{"formula": "amorphous-phase InGaZnO4", "case": "O atom (bonded to 3 Ga; 3.65 Å from the defect) at interstitial H (charge +1; as a hydroxyl; nearest metals Ga at 2.4 Å, Ga at 2.6 Å, In at 2.7 Å, In at 2.8 Å and In at 2.8 Å)", "xc": "r2SCAN", "remark": "not checked against measurements; a learned potential made the glass; without the cell's charged background, about 0.2 eV higher per unit of positive charge; with the core hole its sign may differ", "initial-state ΔBE(O 1s) vs. the O mean in the defect-free film [eV]": 0.32, "initial-state contribution to the O 1s binding energy shift, referenced to the same atom with no defect present [eV]": 0.28}